DFT results

formula; symmetry; case; method; remark; result; observed
In₂Ga₃P₂As₃; Cm; neutral Va_Ga (next to 2 As and 2 P), pure-element reservoirs, 30-atom supercell; PBE+D3; doubtful: it includes the strain energy of another functional's geometry; defect formation enthalpy ΔHf 3.34 eV; -
Hf2SnS5O; -; sheet; HSE06@PBE; doubtful; ionisation energy 6.82 eV; -
HfZrMoW₃; R3m; -; SevenNet-0 (machine-learned potential); -; "GH 44.49 GPa; modulus of elasticity (Hill average) 124.7 GPa; maximum zone-centre vibrational frequency of the computational cell 184.2 1/cm; energy of mixing ΔE_mix (reference states: HfZrW₄ and HfZrMo₄, both in space group F4̄3m) -3.944 meV/atom; νH 0.402; aggregate compressional wave velocity VP 4.455 km s⁻¹"; -
InYSc₂N₄; Pmm2; neutral Va_Y, pure-element reservoirs, 32-atom supercell; PET-OMat-S (machine-learned potential); -; defect formation enthalpy ΔHf 8.90 eV; -
MoPtS₃Se; Pm; -; optB88-vdW; -; total magnetic moment per atom 0.01 μ_B/atom; -
Cd₂Zn₃Te₅; I4̄m2; -; LAK; -; "calculated largest Eg near the Fermi energy 1.752 eV; calculated energy gap between occupied and unoccupied states 1.752 eV"; Cd0.4Zn0.6Te (alloy, zincblende, F-43m): optical gap = 1.7 eV (film, direct, thermally evaporated, annealed at 400 C in Ar, UV-VIS-NIR spectroscopy)
spinel cadmium gallate; -; neutral Va_Cd, 28-site supercell; PW91; -; "net μ_spin per cell 2 μB; maximum local spin moment 0.392 μB"; -
InGaSb₂; Cm; (010) face, 11.3 Å thick; PBEsol; -; DOS within ~0.2 eV of EF 0.350 states/eV per atom; -
chalcopyrite silver thiogallate; -; (110) face, 6.0 Å thick; SevenNet-0 (machine-learned potential); -; surface energy per unit area 0.35 J/m2; -
TaVC; P3m1; -; PBEsol; -; formation energy from the elements -0.54 eV per atom; -
NbV₅Ga₂; P4̄m2; -; PBE; -; formation energy from the elements -0.15 eV per atom; -
Ru₂PtNi; Pmmm; (110) face, 4.3 Å thick; MACE-MPA-0 (machine-learned potential); -; surface energy per unit area 1.83 J/m2; -
PtNiAl2; P4/mmm; (110) surface, 6.3 Å film; PBEsol; -; DOS within ~0.2 eV of EF 0.473 states/eV per atom; -
FePt₂Ni; Pmmm; -; EAM (force field); -; V/N 12.7 Å³/atom; -
wurtzite MgTe; P63mc; (11-20) surface, 6.9 Å film; PET-OMAD-S+D3(BJ) (machine-learned potential); -; surface energy per unit area 0.53 J/m2; -
ZrTi₃Si₄; Pm; W_Zr, 1/4 substitution; LDA; -; "a 4.996 Å; cell length b 3.629 Å; c 6.492 Å; average nearest-neighbor distance at the 7-coordinate dopant site 2.612 Å; volume change per atom -1.740 %"; -